Computed values

r2SCAN meta-GGA predicts that a Fe substitutional on Cr in HfCrN in P4/nmm (1/8 substitution) (remark: doubtful) has a mean distance between the dopant and the closest atom of 2.111 Å.
r2SCAN meta-GGA predicts that a Ge substitutional on O in delafossite ScCuO$_2$ in R-3m (1/14 substitution) has a mean distance between the dopant and the closest atom of 2.195 Å and a volume change per atom of 2.084 %.
HSE06 hybrid DFT predicts that an I substitutional on S (site 2 of 3) in NaScP$_2$S$_6$ in Fdd2 (1/24 substitution) (remark: doubtful: a label or description may not fit the structure that was computed) has a mean distance between the dopant and the closest atom of 2.882 Å.
r2SCAN meta-GGA gives a S substitutional on F (site 3 of 3) in SrGaF$_5$ in C2/c (1/20 substitution) a mean distance between the dopant and the closest atom of 2.295 Å and a volume change per atom of -5.134 %.
DFT (PBEsol) predicts that a Cl substitutional on F (site 5 of 5) in AgSeF$_5$ in Cc (5% Cl doping) (remark: doubtful: a label or description may not fit the structure that was computed) has a mean distance between the dopant and the closest atom of 2.415 Å.
HSE06 hybrid DFT predicts that an O substitutional on F in K$_2$TlGaF$_6$ in R-3 (1/18 substitution) has a mean distance between the dopant and the closest atom of 1.917 Å and a volume change per atom of -3.103 %.
HSE06 hybrid DFT predicts that Cl substituting for F in Fr2RbLuF6 in Fm-3m (1 in 18) has a mean distance between the dopant and the closest atom of 2.597 Å and a volume change per atom of 4.702 %.
HSE06 hybrid DFT gives Se substituting for Cl in Rb3LaCl6 in R-3 (1 in 18) a mean distance between the dopant and the closest atom of 3.042 Å and a volume change per atom of -0.158 %.